Nb at the Σ7 (0001) twist grain boundary in hcp Ru, preferred segregation site, areal solute density 1/1.33 nm⁻² by r2SCAN meta-GGA → shortest Nb-Ru distance from the solute 2.60 Å, Bader charge of the Nb solute 1.30 e, Voronoi volume of the Nb solute 14.5 Å³